Calculated properties

With scalar-relativistic r²SCAN, we obtain for an isolated system of one neutral aluminum atom and one neutral tungsten atom (lowest electronic state found, classical scattering by the repulsive part of the potential, Al striking W at rest, by laboratory energy) (remark: not checked against measurements) a nuclear stopping power per unit atomic number density at 115 eV of 99.7 eV Å², a nuclear stopping power per unit atomic number density at 344 eV of 181 eV Å², a nuclear stopping power per unit atomic number density at 1147 eV of 308 eV Å² and a nuclear stopping power per unit atomic number density at 3440 eV of 468 eV Å².
With scalar-relativistic r²SCAN, we obtain for an isolated system of one neutral hydrogen atom and one neutral fluorine atom (lowest electronic state found, classical scattering by the repulsive part of the potential, H striking F at rest, by laboratory energy) (remark: not checked against measurements) a nuclear stopping power per unit atomic number density at 105 eV of 3.65 eV Å², a nuclear stopping power per unit atomic number density at 316 eV of 4.70 eV Å² and a nuclear stopping power per unit atomic number density at 1053 eV of 4.26 eV Å².
Calculations on an isolated pair of neutral C and Ir atoms (lowest electronic state found, classical scattering by the repulsive part of the potential, C striking Ir at rest, by laboratory energy) with scalar-relativistic r²SCAN (remark: not checked against measurements) yield a nuclear stopping power per unit atomic number density at 106 eV of 29.8 eV Å², a nuclear stopping power per unit atomic number density at 319 eV of 56.3 eV Å², a nuclear stopping power per unit atomic number density at 1062 eV of 95.5 eV Å² and a nuclear stopping power per unit atomic number density at 3187 eV of 134 eV Å².
With scalar-relativistic r²SCAN, we obtain for an isolated pair of neutral Be and Tl atoms (lowest electronic state found, classical scattering by the repulsive part of the potential, Tl striking Be at rest, by laboratory energy) (remark: not checked against measurements) a nuclear stopping power per unit atomic number density at 2368 eV of 513 eV Å², a nuclear stopping power per unit atomic number density at 7103 eV of 862 eV Å², a nuclear stopping power per unit atomic number density at 23678 eV of 1310 eV Å² and a nuclear stopping power per unit atomic number density at 71035 eV of 1720 eV Å².
With scalar-relativistic r²SCAN, we obtain for an isolated system of one neutral vanadium atom and one neutral xenon atom (lowest electronic state found, classical scattering by the repulsive part of the potential, Xe striking V at rest, by laboratory energy) (remark: not checked against measurements) a nuclear stopping power per unit atomic number density at 358 eV of 698 eV Å², a nuclear stopping power per unit atomic number density at 1073 eV of 1270 eV Å², a nuclear stopping power per unit atomic number density at 3577 eV of 2160 eV Å² and a nuclear stopping power per unit atomic number density at 10732 eV of 3340 eV Å².
With scalar-relativistic r²SCAN, we obtain for an isolated pair of neutral Ag and Pt atoms (lowest electronic state found, classical scattering by the repulsive part of the potential, Ag striking Pt at rest, by laboratory energy) (remark: not checked against measurements) a nuclear stopping power per unit atomic number density at 155 eV of 385 eV Å², a nuclear stopping power per unit atomic number density at 466 eV of 761 eV Å², a nuclear stopping power per unit atomic number density at 1553 eV of 1480 eV Å² and a nuclear stopping power per unit atomic number density at 4659 eV of 2520 eV Å².
Calculations on an isolated system of one neutral strontium atom and one neutral barium atom (lowest electronic state found, classical scattering by the repulsive part of the potential, Sr striking Ba at rest, by laboratory energy) with scalar-relativistic r²SCAN (remark: not checked against measurements) yield a nuclear stopping power per unit atomic number density at 164 eV of 473 eV Å², a nuclear stopping power per unit atomic number density at 491 eV of 850 eV Å², a nuclear stopping power per unit atomic number density at 1638 eV of 1490 eV Å² and a nuclear stopping power per unit atomic number density at 4914 eV of 2370 eV Å².
With scalar-relativistic r²SCAN, we obtain for an isolated system of one neutral technetium atom and one neutral barium atom (lowest electronic state found, classical scattering by the repulsive part of the potential, Tc striking Ba at rest, by laboratory energy) (remark: not checked against measurements) a nuclear stopping power per unit atomic number density at 171 eV of 441 eV Å², a nuclear stopping power per unit atomic number density at 514 eV of 873 eV Å², a nuclear stopping power per unit atomic number density at 1713 eV of 1640 eV Å² and a nuclear stopping power per unit atomic number density at 5139 eV of 2670 eV Å².
With scalar-relativistic r²SCAN, we obtain for an isolated pair of neutral Ba and Ir atoms (lowest electronic state found, classical scattering by the repulsive part of the potential, Ir striking Ba at rest, by laboratory energy) (remark: not checked against measurements) a nuclear stopping power per unit atomic number density at 240 eV of 644 eV Å², a nuclear stopping power per unit atomic number density at 720 eV of 1320 eV Å², a nuclear stopping power per unit atomic number density at 2400 eV of 2620 eV Å² and a nuclear stopping power per unit atomic number density at 7199 eV of 4430 eV Å².
Calculations on an isolated system of one neutral copper atom and one neutral ruthenium atom (lowest electronic state found, classical scattering by the repulsive part of the potential, Cu striking Ru at rest, by laboratory energy) with scalar-relativistic r²SCAN (remark: not checked against measurements) yield a nuclear stopping power per unit atomic number density at 163 eV of 302 eV Å², a nuclear stopping power per unit atomic number density at 489 eV of 576 eV Å², a nuclear stopping power per unit atomic number density at 1629 eV of 1080 eV Å² and a nuclear stopping power per unit atomic number density at 4886 eV of 1770 eV Å².
Calculations on an isolated system of one neutral helium atom and one neutral bismuth atom (lowest electronic state found, classical scattering by the repulsive part of the potential, He striking Bi at rest, by laboratory energy) with scalar-relativistic r²SCAN (remark: not checked against measurements) yield a nuclear stopping power per unit atomic number density at 102 eV of 7.61 eV Å², a nuclear stopping power per unit atomic number density at 306 eV of 11.6 eV Å², a nuclear stopping power per unit atomic number density at 1019 eV of 16.4 eV Å² and a nuclear stopping power per unit atomic number density at 3057 eV of 19.4 eV Å².
Calculations on an isolated pair of neutral C and Al atoms (lowest electronic state found, classical scattering by the repulsive part of the potential, Al striking C at rest, by laboratory energy) with scalar-relativistic r²SCAN (remark: not checked against measurements) yield a nuclear stopping power per unit atomic number density at 325 eV of 243 eV Å², a nuclear stopping power per unit atomic number density at 974 eV of 359 eV Å², a nuclear stopping power per unit atomic number density at 3246 eV of 495 eV Å² and a nuclear stopping power per unit atomic number density at 9739 eV of 523 eV Å².
With scalar-relativistic r²SCAN, we obtain for an isolated pair of neutral Al and Cs atoms (lowest electronic state found, classical scattering by the repulsive part of the potential, Al striking Cs at rest, by laboratory energy) (remark: not checked against measurements) a nuclear stopping power per unit atomic number density at 120 eV of 155 eV Å², a nuclear stopping power per unit atomic number density at 361 eV of 256 eV Å², a nuclear stopping power per unit atomic number density at 1203 eV of 421 eV Å² and a nuclear stopping power per unit atomic number density at 3609 eV of 591 eV Å².
Calculations on a system of two uncharged Ba atoms in free space (lowest electronic state found, classical scattering by the repulsive part of the potential, Ba striking Ba at rest, by laboratory energy) with scalar-relativistic r²SCAN (remark: not checked against measurements) yield a nuclear stopping power per unit atomic number density at 200 eV of 696 eV Å², a nuclear stopping power per unit atomic number density at 600 eV of 1250 eV Å², a nuclear stopping power per unit atomic number density at 2000 eV of 2200 eV Å² and a nuclear stopping power per unit atomic number density at 6000 eV of 3460 eV Å².
Calculations on an isolated system of one neutral sulfur atom and one neutral zirconium atom (lowest electronic state found, classical scattering by the repulsive part of the potential, S striking Zr at rest, by laboratory energy) with scalar-relativistic r²SCAN (remark: not checked against measurements) yield a nuclear stopping power per unit atomic number density at 135 eV of 205 eV Å², a nuclear stopping power per unit atomic number density at 405 eV of 372 eV Å², a nuclear stopping power per unit atomic number density at 1351 eV of 602 eV Å² and a nuclear stopping power per unit atomic number density at 4054 eV of 866 eV Å².
With scalar-relativistic r²SCAN, we obtain for an isolated pair of neutral Cu and Ba atoms (lowest electronic state found, classical scattering by the repulsive part of the potential, Ba striking Cu at rest, by laboratory energy) (remark: not checked against measurements) a nuclear stopping power per unit atomic number density at 316 eV of 595 eV Å², a nuclear stopping power per unit atomic number density at 948 eV of 1150 eV Å², a nuclear stopping power per unit atomic number density at 3161 eV of 2180 eV Å² and a nuclear stopping power per unit atomic number density at 9483 eV of 3470 eV Å².